We ran HSE06 + SOC on mobile electrons in Bi2Cu2O2TeSe [P4mm] and found that its Seebeck coefficient at 900 K (doping 1e+18 per cm³) is -24 μV/K, its Seebeck coefficient at 900 K (doping 1e+19 per cm³) is -65 μV/K and its Seebeck coefficient at 900 K (doping 1e+20 per cm³) is -152 μV/K.
When electrons in Sr3Ca2Si2N6 [C2/c] is calculated with r²SCAN + SOC, the Seebeck coefficient at 900 K (doping 1e+18 per cm³) is -542 μV/K, the Seebeck coefficient at 900 K (doping 1e+19 per cm³) is -345 μV/K, the Seebeck coefficient at 900 K (doping 1e+20 per cm³) is -163 μV/K and the Seebeck coefficient at 900 K (doping 1e+21 per cm³) is -58 μV/K.
We ran r²SCAN + SOC on mobile electrons in Sr3AlHO4 [I4/mcm] and found that its Seebeck coefficient at 900 K (doping 1e+18 per cm³) is -781 μV/K, its Seebeck coefficient at 900 K (doping 1e+19 per cm³) is -583 μV/K, its Seebeck coefficient at 900 K (doping 1e+20 per cm³) is -385 μV/K and its Seebeck coefficient at 900 K (doping 1e+21 per cm³) is -192 μV/K.
We ran r²SCAN + SOC on hole carriers in Cu2CdSiTe2Se2 [Fmm2] (remark: The undoped crystal's own electrons and holes change the coefficient by 10 μV/K or more up to 10¹⁸ per cm³ at 600 K and up to 10¹⁹ at 900 K, and the second set's often at heavier doping and lower temperature too. Those values, of which some even have their sign reversed, hang on the gap, and on giving electrons and holes the same relaxation time. r2SCAN usually makes a gap too narrow. HSE06 gives these bands a gap of 1.08 eV) and found that its Seebeck coefficient at 900 K (doping 1e+18 per cm³) is -103 μV/K, its Seebeck coefficient at 900 K (doping 1e+19 per cm³) is 391 μV/K, its Seebeck coefficient at 900 K (doping 1e+20 per cm³) is 308 μV/K and its Seebeck coefficient at 900 K (doping 1e+21 per cm³) is 154 μV/K.
When hole carriers in silicon ditelluride (SiTe2) [I-42d] is calculated with r²SCAN + SOC (remark: The undoped crystal's own electrons and holes change the coefficient by 10 μV/K or more up to 10¹⁸ per cm³ at 900 K, and the second set's often at heavier doping and lower temperature too. Those values hang on the gap, and on giving electrons and holes the same relaxation time. r2SCAN usually makes a gap too narrow. HSE06 gives these bands a gap of 1.35 eV), the Seebeck coefficient at 900 K (doping 1e+18 per cm³) is 596 μV/K, the Seebeck coefficient at 900 K (doping 1e+19 per cm³) is 436 μV/K, the Seebeck coefficient at 900 K (doping 1e+20 per cm³) is 258 μV/K and the Seebeck coefficient at 900 K (doping 1e+21 per cm³) is 133 μV/K.
When hole carriers in ZnTa2N4 [Fd-3m] is calculated with HSE06 + SOC, the Seebeck coefficient at 900 K (doping 1e+18 per cm³) is 687 μV/K, the Seebeck coefficient at 900 K (doping 1e+19 per cm³) is 514 μV/K, the Seebeck coefficient at 900 K (doping 1e+20 per cm³) is 326 μV/K and the Seebeck coefficient at 900 K (doping 1e+21 per cm³) is 172 μV/K.
When hole carriers in Ba3Sc2MoO9 [P-3m1] is calculated with r²SCAN + SOC, the Seebeck coefficient at 900 K (doping 1e+18 per cm³) is 850 μV/K, the Seebeck coefficient at 900 K (doping 1e+19 per cm³) is 652 μV/K, the Seebeck coefficient at 900 K (doping 1e+20 per cm³) is 454 μV/K and the Seebeck coefficient at 900 K (doping 1e+21 per cm³) is 257 μV/K.
When hole carriers in IrSiTe [P2_1/c] is calculated with r²SCAN + SOC (remark: The undoped crystal's own electrons and holes change the coefficient by 10 μV/K or more up to 10¹⁸ per cm³ at 900 K, and the second set's often at heavier doping and lower temperature too. Those values hang on the gap, and on giving electrons and holes the same relaxation time. r2SCAN usually makes a gap too narrow. HSE06 gives these bands a gap of 1.51 eV), the Seebeck coefficient at 900 K (doping 1e+18 per cm³) is 654 μV/K, the Seebeck coefficient at 900 K (doping 1e+19 per cm³) is 534 μV/K, the Seebeck coefficient at 900 K (doping 1e+20 per cm³) is 340 μV/K and the Seebeck coefficient at 900 K (doping 1e+21 per cm³) is 160 μV/K.
We ran HSE06 + SOC on hole carriers in β-silicon nitride [P6_3/m] and found that its Seebeck coefficient at 900 K (doping 1e+18 per cm³) is 717 μV/K, its Seebeck coefficient at 900 K (doping 1e+19 per cm³) is 519 μV/K, its Seebeck coefficient at 900 K (doping 1e+20 per cm³) is 323 μV/K and its Seebeck coefficient at 900 K (doping 1e+21 per cm³) is 153 μV/K.
We ran HSE06 + SOC on mobile electrons in Ag2MgGeS4 [Pmn2_1] and found that its Seebeck coefficient at 900 K (doping 1e+18 per cm³) is -462 μV/K, its Seebeck coefficient at 900 K (doping 1e+19 per cm³) is -268 μV/K and its Seebeck coefficient at 900 K (doping 1e+20 per cm³) is -111 μV/K.
When holes in CdInPSe [R3m] is calculated with HSE06 + SOC, the Seebeck coefficient at 900 K (doping 1e+18 per cm³) is 670 μV/K, the Seebeck coefficient at 900 K (doping 1e+19 per cm³) is 473 μV/K, the Seebeck coefficient at 900 K (doping 1e+20 per cm³) is 283 μV/K and the Seebeck coefficient at 900 K (doping 1e+21 per cm³) is 127 μV/K.
We ran HSE06 on mobile electrons in HoWO4Cl [C2/m] and found that its Seebeck coefficient at 900 K (doping 1e+18 per cm³) is -667 μV/K, its Seebeck coefficient at 900 K (doping 1e+19 per cm³) is -469 μV/K, its Seebeck coefficient at 900 K (doping 1e+20 per cm³) is -274 μV/K and its Seebeck coefficient at 900 K (doping 1e+21 per cm³) is -106 μV/K.
We ran HSE06 + SOC on holes in NaBaScSi2O7 [P21/m] and found that its Seebeck coefficient at 900 K (doping 1e+18 per cm³) is 803 μV/K, its Seebeck coefficient at 900 K (doping 1e+19 per cm³) is 604 μV/K, its Seebeck coefficient at 900 K (doping 1e+20 per cm³) is 406 μV/K and its Seebeck coefficient at 900 K (doping 1e+21 per cm³) is 211 μV/K.
When mobile electrons in alpha-BaCu2S2 is calculated with HSE06 + SOC, the Seebeck coefficient at 900 K (doping 1e+18 per cm³) is -658 μV/K, the Seebeck coefficient at 900 K (doping 1e+19 per cm³) is -460 μV/K, the Seebeck coefficient at 900 K (doping 1e+20 per cm³) is -264 μV/K and the Seebeck coefficient at 900 K (doping 1e+21 per cm³) is -86 μV/K.
When electrons in BaAgBiSe3 [P21/m] is calculated with HSE06 + SOC, the Seebeck coefficient at 900 K (doping 1e+18 per cm³) is -525 μV/K, the Seebeck coefficient at 900 K (doping 1e+19 per cm³) is -359 μV/K, the Seebeck coefficient at 900 K (doping 1e+20 per cm³) is -167 μV/K and the Seebeck coefficient at 900 K (doping 1e+21 per cm³) is -28 μV/K.
We ran r²SCAN + SOC on hole carriers in rhombohedral samarium oxyfluoride and found that its Seebeck coefficient at 900 K (doping 1e+18 per cm³) is 803 μV/K, its Seebeck coefficient at 900 K (doping 1e+19 per cm³) is 604 μV/K, its Seebeck coefficient at 900 K (doping 1e+20 per cm³) is 406 μV/K and its Seebeck coefficient at 900 K (doping 1e+21 per cm³) is 207 μV/K.
When hole carriers in mercury(II) tellurite (HgTeO3) [P-1] is calculated with HSE06 + SOC, the Seebeck coefficient at 900 K (doping 1e+18 per cm³) is 758 μV/K, the Seebeck coefficient at 900 K (doping 1e+19 per cm³) is 560 μV/K, the Seebeck coefficient at 900 K (doping 1e+20 per cm³) is 363 μV/K and the Seebeck coefficient at 900 K (doping 1e+21 per cm³) is 177 μV/K.
We ran HSE06 on mobile electrons in terbium oxytelluride (Tb2O2Te) [I4/mmm] and found that its Seebeck coefficient at 900 K (doping 1e+18 per cm³) is -717 μV/K, its Seebeck coefficient at 900 K (doping 1e+19 per cm³) is -519 μV/K, its Seebeck coefficient at 900 K (doping 1e+20 per cm³) is -320 μV/K and its Seebeck coefficient at 900 K (doping 1e+21 per cm³) is -121 μV/K.
We ran r²SCAN + SOC on electrons in CuAl3As2Se2 [P-4m2] and found that its Seebeck coefficient at 900 K (doping 1e+18 per cm³) is -641 μV/K, its Seebeck coefficient at 900 K (doping 1e+19 per cm³) is -444 μV/K, its Seebeck coefficient at 900 K (doping 1e+20 per cm³) is -251 μV/K and its Seebeck coefficient at 900 K (doping 1e+21 per cm³) is -101 μV/K.
We ran HSE06 + SOC on hole carriers in K3Nb3O6(BO3)2 [P31m] and found that its Seebeck coefficient at 900 K (doping 1e+18 per cm³) is 902 μV/K, its Seebeck coefficient at 900 K (doping 1e+19 per cm³) is 704 μV/K, its Seebeck coefficient at 900 K (doping 1e+20 per cm³) is 505 μV/K and its Seebeck coefficient at 900 K (doping 1e+21 per cm³) is 309 μV/K.
When mobile electrons in CuIn5Se4S4 [P-42m] is calculated with HSE06 + SOC, the Seebeck coefficient at 900 K (doping 1e+18 per cm³) is -415 μV/K, the Seebeck coefficient at 900 K (doping 1e+19 per cm³) is -226 μV/K and the Seebeck coefficient at 900 K (doping 1e+20 per cm³) is -83 μV/K.
We ran r²SCAN + SOC on hole carriers in PtBe5 [F-43m] (remark: The undoped crystal's own electrons and holes change the coefficient by 10 μV/K or more up to 10¹⁹ per cm³ at 300 K, up to 10²⁰ at 600 K and up to 10²⁰ at 900 K, and the second set's often at heavier doping and lower temperature too. Those values hang on the gap, and on giving electrons and holes the same relaxation time. HSE06 gives these bands a gap of 0.31 eV) and found that its Seebeck coefficient at 900 K (doping 1e+18 per cm³) is 80 μV/K, its Seebeck coefficient at 900 K (doping 1e+19 per cm³) is 85 μV/K, its Seebeck coefficient at 900 K (doping 1e+20 per cm³) is 122 μV/K and its Seebeck coefficient at 900 K (doping 1e+21 per cm³) is 94 μV/K.
When mobile electrons in La2NSeF [C2/m] is calculated with HSE06 + SOC, the Seebeck coefficient at 900 K (doping 1e+18 per cm³) is -711 μV/K, the Seebeck coefficient at 900 K (doping 1e+19 per cm³) is -513 μV/K, the Seebeck coefficient at 900 K (doping 1e+20 per cm³) is -318 μV/K and the Seebeck coefficient at 900 K (doping 1e+21 per cm³) is -143 μV/K.
When holes in Zn3GaRhO6 [R3m] is calculated with HSE06 + SOC (remark: The holes are so heavy that they may hop rather than move in bands, which the calculation assumes), the Seebeck coefficient at 900 K (doping 1e+18 per cm³) is 790 μV/K, the Seebeck coefficient at 900 K (doping 1e+19 per cm³) is 592 μV/K, the Seebeck coefficient at 900 K (doping 1e+20 per cm³) is 392 μV/K and the Seebeck coefficient at 900 K (doping 1e+21 per cm³) is 186 μV/K.